Simulation summary

At the band alignment (HSE06, as a correction to r2SCAN) level, the double perovskite Sr2YTaO6(001) surface (remark: from the mean of two faces 1.4 eV apart; about 1.6 eV more on a face of like energy) shows a HSE06 valence band offset (hole barrier) from GaN of -0.47 eV and a limiting band-offset barrier for carriers from GaN at the most stable face (HSE06) of -0.47 eV.